Calculated properties

Calculations on BaCdSb2 (space group Imm2) with HSE06+D3 yield a calculated band gap Eg of 0.43 eV. Calculations on rhombohedral Cs₃(PF₆)₂Br (space group R3̄c, no. 167) with DD-r2SCANH with spin-orbit coupling yield a calculated band gap Eg of 8.24 eV.